Computed values

1. the gas-phase protolysis SnCl2 + (CH3)3CNH2 → Sn((CH3)3CNH)Cl + HCl: ωB97X-D3(BJ) Sn-N distance (new bond in the first product) 2.00 Å, Sn-N Mayer bond order (new bond in the first product) 1.07, Hirshfeld charge on the Sn in the first product 0.39 e, H-Cl distance (new bond in the second product) 1.28 Å, H-Cl Mayer bond order (new bond in the second product) 0.99